First-principles data

Compound & Space group & Functional & K0 [GPa] \\
\hline
PbMgSe2 & R3m, #160 & rVV10 & 37 \\